crystal, symmetry, system, theory, remark, result
wurtzite-structure GaN containing 25 at.% strontium and 25 at.% tin relative to total cations, -, "zero stress, one Ga24Sr12Sn12N48 special quasirandom structure (SQS)", HSE06, not checked against measurements, "static dielectric constant perpendicular to c at fixed strain 12.42; static dielectric constant parallel to c at constant strain, ε∥^S 13.92"
gas-phase reaction SiF(NMe2)3 → SiF(NMe2)2 + NMe2, -, -, PBE0-D3(BJ), not checked against measurements, "ΔH_diss(298 K) of the bond 400.1 kJ mol⁻¹; reaction entropy ΔSr (298 K, 1 bar) 201 J/(mol K)"
free-standing (110) slab of monoclinic (P21/c) ZrO2 with 10 cation layers, -, pristine surface, r2SCAN+rVV10, this method missed its lab check, "interlayer relaxation between cation layers 1 and 2 relative to the bulk (numbered from the surface, averaged over both faces) -16.3 %; interlayer relaxation between cation layers 2 and 3 relative to the bulk (numbered from the surface, averaged over both faces) 7.2 %; interlayer relaxation between cation layers 3 and 4 relative to the bulk (numbered from the surface, averaged over both faces) -4.7 %; interlayer relaxation between cation layers 4 and 5 relative to the bulk (numbered from the surface, averaged over both faces) 2.0 %; interlayer relaxation between cation layers 5 and 6 relative to the bulk (numbered from the surface, averaged over both faces) -2.0 %"
"amorphous Si3N4 with 4.3 NH2 and 4.3 NH per nm², carrying the product of Ru(tmm)(CO)3 → Ru(tmm)(CO)2* + CO", -, "reaction Ru(tmm)(CO)2* + H2 → Ru(tmm)(CO)2(H2) (which leaves the surface), 1.16 nm² periodic slab, gas held at 10 Pa", transition-state theory on ωB97M-V//r2SCAN+rVV10, not checked against measurements; a higher saddle may lie on the way; its edge-sharing tetrahedra may be unusually reactive; one patch of a glass that a learned potential made; the slab has a lower form, "activation energy of the reaction from the adsorbed state, from the local Arrhenius slope at 250 °C 1.00 eV; log10 k_fwd (k_fwd in s⁻¹, adsorbed reactant) at 250 °C 3.1; lg(k_rev/s⁻¹), T = 250 °C 6.2; log10 of the reactive uptake coefficient at 250 °C -9.8"
face-centered cubic aluminum, -, "V_Al–Ta_Al, ground-state configuration along the migration path", PBEsol, this method missed its lab check, V_rel -6.2 Å^3
the gas-phase ion-pair formation e⁻ + ZrCl4(NCMe) → ZrCl4⁻ + MeCN⁺ + e⁻, -, NCMe: acetonitrile, r2SCAN-D4//ωB97X-D3(BJ), not checked against measurements, reaction threshold energy from thermochemistry at 0 K 10.87 eV
gaseous isopropylamine (iPrNH2), -, "C atom (bonded to H, N and 2 C), isolated molecule", RPBE ΔSCF on r2SCAN+rVV10 geometries, -, "C 1s core ionization energy (vacuum-level reference, calibrated using one measured peak) 291.42 eV; C 1s core-level shift with respect to C bound to 4 H atoms in gaseous CH4 0.58 eV"
Si(100)-(2×1) with the dangling bond of each dimer atom saturated by H, -, "band of the Si-H stretch of SiH bonded to three Si (3 modes per cell) at the reacting site after the step Si-H* + SiCl4 → Si-SiCl3* + HCl, 1.2 nm² surface cell", PBEsol, the product may have lower forms, intensity-weighted average harmonic wavenumber 2115 1/cm
cobalt disilicide, -, "B step edge (close-packed, triangular microfacet) on the (111) face, fluorite structure, unreconstructed, full Si-Co-Si trilayer termination, single-layer step on vicinal (221), terrace width 10.8 Å, second most stable edge in PBEsol at midpoint chemical potentials, lowest-coordinated edge atom 4-fold Si, 1 excess Si per period relative to bulk and terraces, for the 4-fold coordinated Si atom (2.76 Å cutoff)", PBEsol, -, outward displacement from the bulk position normal to the vicinal surface 0.03 Å; average bond length change relative to bulk -1.5 %
gas-phase reaction Zr(N(CH3)2)4 + Si(OH)(NH2)3 → Zr(OSi(NH2)3)(N(CH3)2)3 + HN(CH3)2, -, second reactant: a molecular model of a silanol on nitride; surface modeled: silicon nitride, PW6B95-D3(BJ)//ωB97X-D3(BJ), "not checked against measurements; the new group bends back onto the metal, which a surface may not allow", enthalpy of reaction at 298 K -91.6 kJ mol⁻¹
crystalline GaAs (F-43m) containing 6.25 Zn_Ga impurities per hundred Ga sites (1.4×10²¹ cm⁻³), -, "neutral dopants on a regular lattice, r2SCAN cell of the dopant-free crystal, SOC off", HSE06 on r2SCAN geometries, not checked against measurements, hole–dopant scattering potential (rms matrix element × cell volume) for states 0.78 Å⁻¹ apart and 0.29 eV from the band edge 60 eV Å³
amorphous form of InGaZnO4, -, "O atom (neighbours Ga at 1.81 Å (which has 4 O), Ga at 1.81 Å (4 O), In at 2.46 Å (5 O); 2.62 Å from the defect) at interstitial H (charge -1; as H on metal; nearest metals In at 1.9 Å, In at 2.0 Å, Ga at 3.2 Å, Ga at 3.3 Å and Ga at 3.4 Å)", LAK on r2SCAN geometries, such values missed their lab check; a learned potential made the glass; usually not the lowest form at this charge; includes a lasting rearrangement of the glass, ¹⁷O NMR quadrupolar coupling parameter C_Q 4.70 MHz; ηQ 0.10
interstitial Ru in amorphous Zn2SiO4, -, "charge state +1, EF at midgap, averaged over the lowest-energy site of each cell", HSE06 on r2SCAN geometries, not checked against measurements; a learned potential made the glass, solution energy relative to a free ruthenium atom -3.62 eV
3C-silicon carbide, -, "Mn_Si defect, q = +1, S = 2/2, without phonon–carrier scattering, n_def = 1×10²⁰ cm⁻³", HSE06 (partly with r2SCAN force constants) + T-matrix and Boltzmann transport, "the same calculation in r2SCAN missed its lab check on dopants that give free carriers; leaves out scattering by the defect's spin or reorientation; from a small supercell, whose images affect the defect strongly", average mass-only phonon-defect scattering rate at 2 THz 0.065 ns⁻¹; average mass-only phonon-defect scattering rate at 3 THz 0.39 ns⁻¹; average mass-only phonon-defect scattering rate at 4 THz 1.6 ns⁻¹; average mass-only phonon-defect scattering rate at 6 THz 19 ns⁻¹; average mass-only phonon-defect scattering rate at 8 THz 92 ns⁻¹; average mass-only phonon-defect scattering rate at 12 THz 40 ns⁻¹
gaseous CdH⁻, -, "singlet, anion of: cadmium monohydride", ωB97X-D3(BJ), -, E_ZPE 0.054 eV; vibrational wavenumber in the harmonic approximation 870 1/cm
reaction ZrBr3* → ZrBr2* + Br* on Si-terminated ZrSi2(021) (axes c < a < b), -, -, r2SCAN+rVV10//rev-vdW-DF2, the same calculation in rev-vdW-DF2 missed its lab check, "forward barrier Ea,fwd, referenced to the adsorbed reactant 0.77 eV"
N vacancy near the interface of Si3N4 deposited on the polar faces of GaN, -, "3.4 Å inside the a-Si3N4 layer, measured from interface 1 with the Ga-face (0001) of GaN, site bonded to 3 Si atoms, with the Fermi level at the GaN VBM and the N2 molecule as the chemical-potential reference", HISS, one site in one model; not checked against measurements, formation energy (q = +1) 2.82 eV; formation energy (q = 0) 6.04 eV; formation energy (q = -1) 9.72 eV
amorphous HfO2 with 6.7 OH per nm², -, "reaction O-[C3H9Si]* + Hf(NMe2)4 → O-Hf(NMe2)3* + [C3H9Si]NMe2 (Hf(NMe2)4 = tetrakis(dimethylamido)hafnium) at a full inhibitor layer of methoxytrimethylsilane (bound by SiMe3(OMe) + H* → SiC3H9* + CH4O; 2.5 per nm²), less one molecule per cell,, 1.19 nm² cell, gas at 10 Pa", transition-state theory on optB88-vdW//r2SCAN+rVV10, not checked against measurements; one patch of a glass that a learned potential made; with estimated vibrations, "log10 k_fwd (k_fwd in s⁻¹, adsorbed reactant) at 250 °C -7.2"
Ti at the coincidence interface of Rh(111) with Ta-terminated WC-type TaN(0001), -, "most stable site, one solute atom per 1.00 nm², matched at 16:13 surface cells, rotated by 13.9°, TaN strained by 1.5% and 1.5%", r2SCAN, "an idealized interface, with no sites tried inside the TaN", minimum Ti-Rh distance from the solute 2.65 Å; net atomic charge of the Ti solute (Bader) 1.54 e; Hirshfeld magnetic moment on the Ti solute atom 0.00 μB; V_Vor(Ti solute) 13.7 Å^3
"loss of one H atom from adsorbed NH3 to the Mo(110) surface, leaving NH2* and H*, at a NH precoverage of 7.1 per nm²", -, supercell area of 1.12 nm², RPBE//rev-vdW-DF2, the layer has a lower arrangement that the search missed; counts from the reactant's rearranged layer; the search may have missed a lower arrangement of the layer, "activation barrier for the back reaction starting from separately adsorbed products 1.42 eV; change in apparent activation energy relative to the clean surface, both measured from the gas phase 0.31 eV"
free-standing (110) slab of tetragonal (P42/nmc) Hf0.5Zr0.5O2 with 6 cation layers, -, "orientation given in the axes of a 3.6 × 3.6 × 5.2 Å cell, Hf planes alternating with Zr planes, 2 NH3 per surface, in-plane cell area 26 Å²", one-shot HSE06 on r2SCAN+rVV10 orbitals and geometries, not checked against measurements; it may have no barrier to the lower form; only metastable, "specific surface energy (mean of both faces, relative to the crystal and free NH3 at 0 K) 1.04 J/m2; energy above the monoclinic bulk (space group P21/c), with NH3 referenced to the free molecule at 0 K 409.3 meV per cation; E_ads per NH3 on the clean slab (negative if exothermic) -0.633 eV"
the reaction CH2CC* → CH2* + C2* on N-terminated ε-TaN(10-11), -, -, r2SCAN+rVV10//rev-vdW-DF2, not checked against measurements, reaction energy for separately adsorbed reactants and products -0.10 eV
cation-codoped polar orthorhombic HfO2 containing Y (12.5% of cation sites) and Ta (12.5% of cation sites), -, "zero stress, one Hf24Y4Ta4O64 special quasirandom structure (SQS)", r2SCAN+rVV10, not checked against measurements, a-axis length 5.246 Å; cell parameter b 5.041 Å; unit-cell dimension along the c axis 5.068 Å
atomic F adsorbed on amorphous Al2O3 with 7.2 OH per nm², -, coverage 0.90 per nm², r2SCAN+rVV10, "not checked against measurements; one small patch, and a learned potential made the glass; the surface is metastable, as it has a lower form; a bond of the surface opens", "electronic adsorption energy ΔE_ads, exothermic negative -2.59 eV; adsorption energy relative to ½ F2 -1.73 eV"
cobalt monosilicide, "P213, cubic", In_Si defect, r2SCAN, not checked against measurements, "ΔEf relative to the most stable In site (Co-rich limit set by E_f = 0 for a native defect) 0.00 eV; ΔEf relative to the most stable In site (Si-rich limit set by E_f = 0 for a native defect) 0.00 eV; formation energy relative to the most stable In site, at the midpoint of the chemical potential range 0.00 eV"
HfSb, "Cmcm, orthorhombic", "crystal structure from r²SCAN, cell edges a, b, c in order of increasing length", r2SCAN + Boltzmann transport with a constant mean free path, not checked against measurements, "transverse orbital magnetoresistance ratio averaged over three axes for field times mean free path of 100 T nm 1.2 %; transverse orbital magnetoresistance ratio averaged over three axes for field times mean free path of 1000 T nm 35 %; relative resistivity change from orbital motion in a longitudinal magnetic field, averaged over three axes at Bℓ = 100 T nm 0.35 %; relative resistivity change from orbital motion in a longitudinal magnetic field, averaged over three axes at Bℓ = 1000 T nm 8.5 %"
Zr at an Ti site in a-Ti42C17N41, -, arithmetic mean over sites, r2SCAN, not checked against measurements; a learned potential made the glass, E_f of the substitutional defect relative to bulk Zr and bulk Ti 0.30 eV
gas-phase reaction Rh(C2H4)2(acac) → Rh(C2H4)(acac) + C2H4, -, acac: acetylacetonate, CCSD(T)//PBE0-D3(BJ), not checked against measurements, reaction enthalpy at 298 K 184.6 kJ mol⁻¹
anatase TiO2 with 1 Ti replaced by Zr in a supercell of 8 formula units, -, "(101) film at +2% biaxial strain, space group P1, the ideal anatase cell's axes, single domain at 0 K and fixed strain", LDA, "the same calculation in r2SCAN+rVV10 missed its lab check; the cell is polar, so this may be a frozen ferroelectric's response", smallest eigenvalue of the static dielectric tensor 26.6; second-largest eigenvalue of the total (electronic + ionic) dielectric tensor 52.4; largest eigenvalue of the static dielectric tensor 129
GaP(001)-2×2:H, -, "reaction GaCH3(g) + H* → GaH(CH3)* (insertion in a surface bond) at a surface P atom, a single H on every dimer, surface cell of 1.18 nm²", HSE06-D3(BJ)//r2SCAN+rVV10, not checked against measurements, "ΔE_ads before reaction (negative if bound) -0.93 eV; reaction energy ΔE, separated reactants → product -1.80 eV"
niobium phosphide, "I41md, tetragonal", "free-standing [100] NW (diameter 0.78 nm), Nb5P5 per period, 10 atoms in total", RPBE on rescaled r2SCAN geometries, not checked against measurements, "excess energy with respect to bulk at 0 K 0.891 eV/atom; energy relative to bulk, normalised to the nominal surface area (T = 0 K) 1.72 J/m2"
one Ar atom on free-standing monolayer h-BN with a divacancy, -, -, rev-vdW-DF2 on r2SCAN+rVV10 geometries, "r2SCAN+rVV10 missed its lab check on the few such cases measured; bonds of the sheet break open; partly strain, at r2SCAN+rVV10's lattice constant", "potential energy at the permeation saddle point relative to infinite gas–sheet separation 3.02 eV; diffusion barrier through the sheet, starting from the physisorption site 3.12 eV"